Within HSE06+D3(BJ), an O vacancy near the interface of amorphous HfO2 on monolayer MoS2 (4.3 Å into the amorphous HfO2 from interface 2, at a site bonded to 4 Hf) (remark: one site in one model; one charge is only metastable; includes a wider rearrangement of the stack; not converged with the cell's size; a lower structure may be missing; this method missed its lab check) is found to have a +2/+1 transition energy above the valence-band top of single-layer MoS₂ of 3.43 eV, a (+2/+1) defect level below EC of 1L MoS₂ of -1.31 eV, a thermodynamic charge-state transition energy (+2/+1) measured from the valence band top of amorphous HfO₂ of 4.32 eV and an Ec − E(+2/+1), amorphous HfO₂ of 1.24 eV.